Relaxed structures from a DFT study of CH2CH2I adsorbed on Ir(111) precovered with 3.1 acac per nm²

They can include metastable forms and reference structures, such as a clean host or a free molecule. Learned potentials proposed many of the starting structures, and made any amorphous part.

A slab (C25H35Ir150O10), relaxed in rev-vdW-DF2 with the first 100 atoms held:
220
Lattice="13.643 0 0 -6.8215 11.8152 0 0 0 30" pbc="T T F"
Ir 1.364 0.788 6
Ir 4.093 0.788 6
Ir 6.821 0.788 6
Ir 9.55 0.788 6
Ir 12.279 0.788 6
Ir 0 3.151 6
Ir 2.729 3.151 6
Ir 5.457 3.151 6
Ir 8.186 3.151 6
Ir 10.914 3.151 6
Ir -1.364 5.514 6
Ir 1.364 5.514 6
Ir 4.093 5.514 6
Ir 6.822 5.514 6
Ir 9.55 5.514 6
Ir -2.729 7.877 6
Ir 0 7.877 6
Ir 2.729 7.877 6
Ir 5.457 7.877 6
Ir 8.186 7.877 6
Ir -4.093 10.24 6
Ir -1.364 10.24 6
Ir 1.364 10.24 6
Ir 4.093 10.24 6
Ir 6.822 10.24 6
Ir 0 0 8.228
Ir 2.729 0 8.228
Ir 5.457 0 8.228
Ir 8.186 0 8.228
Ir 10.914 0 8.228
Ir -1.364 2.363 8.228
Ir 1.364 2.363 8.228
Ir 4.093 2.363 8.228
Ir 6.822 2.363 8.228
Ir 9.55 2.363 8.228
Ir -2.729 4.726 8.228
Ir 0 4.726 8.228
Ir 2.729 4.726 8.228
Ir 5.457 4.726 8.228
Ir 8.186 4.726 8.228
Ir -4.093 7.089 8.228
Ir -1.364 7.089 8.228
Ir 1.364 7.089 8.228
Ir 4.093 7.089 8.228
Ir 6.821 7.089 8.228
Ir -5.457 9.452 8.228
Ir -2.729 9.452 8.228
Ir 0 9.452 8.228
Ir 2.729 9.452 8.228
Ir 5.457 9.452 8.228
Ir 0 1.575 10.456
Ir 2.729 1.575 10.456
Ir 5.457 1.575 10.456
Ir 8.186 1.575 10.456
Ir 10.914 1.575 10.456
Ir -1.364 3.938 10.456
Ir 1.364 3.938 10.456
Ir 4.093 3.938 10.456
Ir 6.822 3.938 10.456
Ir 9.55 3.938 10.456
Ir -2.729 6.301 10.456
Ir 0 6.301 10.456
Ir 2.729 6.301 10.456
Ir 5.457 6.301 10.456
Ir 8.186 6.301 10.456
Ir -4.093 8.665 10.456
Ir -1.364 8.665 10.456
Ir 1.364 8.665 10.456
Ir 4.093 8.665 10.456
Ir 6.821 8.665 10.456
Ir -5.457 11.027 10.456
Ir -2.729 11.027 10.456
Ir 0 11.027 10.456
Ir 2.729 11.027 10.456
Ir 5.457 11.027 10.456
Ir 1.364 0.788 12.684
Ir 4.093 0.788 12.684
Ir 6.821 0.788 12.684
Ir 9.55 0.788 12.684
Ir 12.279 0.788 12.684
Ir 0 3.151 12.684
Ir 2.729 3.151 12.684
Ir 5.457 3.151 12.684
Ir 8.186 3.151 12.684
Ir 10.914 3.151 12.684
Ir -1.364 5.514 12.684
Ir 1.364 5.514 12.684
Ir 4.093 5.514 12.684
Ir 6.822 5.514 12.684
Ir 9.55 5.514 12.684
Ir -2.729 7.877 12.684
Ir 0 7.877 12.684
Ir 2.729 7.877 12.684
Ir 5.457 7.877 12.684
Ir 8.186 7.877 12.684
Ir -4.093 10.24 12.684
Ir -1.364 10.24 12.684
Ir 1.364 10.24 12.684
Ir 4.093 10.24 12.684
Ir 6.822 10.24 12.684
Ir 0.01 0.006 14.891
Ir 5.47 0 14.902
Ir 10.914 0.017 14.926
Ir -1.356 2.363 14.893
Ir 1.361 2.372 14.896
Ir 4.112 2.36 14.91
Ir 6.821 2.357 14.932
Ir 9.549 2.354 14.921
Ir -2.721 4.739 14.912
Ir -0.004 4.714 14.906
Ir 2.733 4.707 14.934
Ir 5.458 4.705 14.911
Ir 8.174 4.734 14.899
Ir -1.384 7.1 14.918
Ir 1.361 7.087 14.878
Ir 4.102 7.104 14.899
Ir 6.819 7.103 14.936
Ir 9.538 7.097 14.938
Ir -2.734 9.446 14.936
Ir 8.182 9.438 14.922
Ir -0.008 9.457 14.924
Ir 2.747 9.458 14.928
Ir 5.461 9.458 14.9
Ir -4.083 11.803 14.886
Ir 1.375 11.812 14.941
Ir 2.712 1.565 17.03
Ir 9.538 3.946 17.029
Ir 2.696 6.325 17.043
Ir -5.459 11.029 17.047
Ir 0.047 1.578 17.145
Ir 8.18 1.607 17.117
Ir 10.896 1.602 17.083
Ir 4.099 3.896 17.113
Ir 1.348 3.976 17.117
Ir -2.717 6.29 17.113
Ir 0.011 6.302 17.061
Ir 5.415 6.263 17.097
Ir 8.154 6.313 17.076
Ir 1.355 8.634 17.06
Ir 4.069 8.606 17.121
Ir -1.334 8.655 17.118
Ir -2.769 11.039 17.051
Ir 0.038 11.035 17.142
Ir 2.744 11.008 17.129
Ir 5.476 11.06 17.059
Ir 5.402 1.527 17.222
Ir -1.39 3.913 17.2
Ir 6.834 3.967 17.215
Ir -4.104 8.67 17.212
Ir 6.775 8.731 17.238
O 7.999 5.901 19.031
O -2.629 11.364 19.023
C 5.2 0.501 19.146
O 11.064 2.021 19.05
C -1.539 2.934 19.135
C 6.958 4.984 19.143
O 4.55 8.561 19.104
C 5.504 10.739 19.098
O 8.209 1.502 19.217
C -0.222 2.093 19.181
O 1.383 3.854 19.229
O 4.018 4.082 19.219
C 5.659 5.813 19.159
O -2.943 6.286 19.187
O -1.362 8.826 19.236
C 5.768 9.21 19.167
C -0.246 11.568 19.178
C -3.758 8.549 19.334
O 3.103 11.036 19.263
H 6.346 11.25 19.582
C 4.47 5.171 19.68
H 5.826 6.751 19.687
H -0.353 10.631 19.741
C 7.585 0.596 19.818
H -0.431 1.202 19.791
C 0.868 2.846 19.781
C -3.58 7.143 19.841
C -2.439 9.073 19.837
C 4.237 11.061 19.795
H -4.557 9.042 19.898
H 3.882 1.896 20.089
C 4.813 1.369 20.323
H 8.156 3.607 20.31
C -1.771 3.832 20.337
H 10.872 4.271 20.268
H 7.142 7.879 20.25
C 7.218 4.17 20.396
H -1.034 4.646 20.397
C 6.588 8.816 20.396
H 5.574 2.11 20.567
H 6.397 3.481 20.599
H 3.617 6.873 20.597
H 7.311 9.611 20.631
C 3.754 5.804 20.835
H 2.785 5.324 21.009
H 1.687 1.423 21.133
H 4.645 0.732 21.213
C 1.349 2.473 21.153
H 9.271 5.755 21.249
C -2.366 9.617 21.239
C 7.827 0.452 21.292
H -1.72 3.22 21.26
H 7.283 4.867 21.253
C 9.696 6.764 21.25
H 5.912 8.696 21.265
C 4.301 11.366 21.269
H 10.925 0.627 21.398
H -1.421 10.148 21.401
H -3.211 10.294 21.423
H 2.175 3.116 21.476
H 1.325 11.236 21.499
H 8.593 1.16 21.632
H 4.382 5.752 21.742
H 8.983 7.47 21.695
H 5.29 11.136 21.685
H 6.891 0.62 21.847
H 3.53 10.803 21.812
H 0.516 2.531 21.873
H -3.035 6.739 21.87
H -2.423 8.794 21.97
